First-principles data

compound  space group  case  functional  remark  isotropic ⁹¹Zr hyperfine coupling a [MHz]
monoclinic ZrO$_2$  P2$_1$/c  substitutional Al on the Zr site adjacent to substitutional N on the O site, charge -1, spin 1/2, on the O site with 3 Zr at a mean 2.09 Å, about C1 symmetry, nucleus: Zr with 6 O at 2.05 to 2.31 Å and 1 N at 2.22 Å, 2.22 Å from the atom with the most spin  r2SCAN on HSE06 geometries  this charge is never the stable one; the isotropic part is numerically unsure by about 3 MHz; the isotropic part lacks core polarization; in a test radical the isotropic part was over 25% off the all-electron value  14.9